- tetragonal Si3S4 [I-4m2]: r²SCAN+rVV10 crystallographic density Dx 2.42 g/cm3, ΔE vs. competing phases 66 meV atom⁻¹, cohesive energy per atom 4.40 eV/atom
- rhombohedral Mo3AlO6 [R-3]: r²SCAN+U crystallographic density Dx 6.18 g/cm3, ΔE vs. competing phases 29 meV atom⁻¹
- tetragonal HgMn4 [I4/m]: r²SCAN crystallographic density Dx 8.65 g/cm3, ΔE vs. competing phases 38 meV atom⁻¹, cohesive energy per atom 2.64 eV/atom, density of states at the Fermi level 0.54 per eV per atom
- hexagonal In2Mg2BaN4 [P63/mmc]: r²SCAN crystallographic density Dx 5.62 g/cm3, ΔE vs. competing phases 180 meV atom⁻¹, cohesive energy per atom 3.69 eV/atom
- In2GeSe2 [P-3m1]: r²SCAN+rVV10 crystallographic density Dx 5.44 g/cm3, ΔE vs. competing phases 2 meV atom⁻¹, cohesive energy per atom 3.47 eV/atom
- triclinic Zr2GeO6 [P-1]: r²SCAN crystallographic density Dx 5.96 g/cm3, ΔE vs. competing phases 29 meV atom⁻¹, cohesive energy per atom 6.67 eV/atom
- Cs(N2O3)(NO3) [P1]: r²SCAN crystallographic density Dx 2.58 g/cm3, ΔE vs. competing phases 90 meV atom⁻¹, cohesive energy per atom 3.74 eV/atom
- orthorhombic Fe2LaSbO6 [Cmc21]: r²SCAN crystallographic density Dx 6.30 g/cm3, ΔE vs. competing phases 72 meV atom⁻¹, cohesive energy per atom 5.39 eV/atom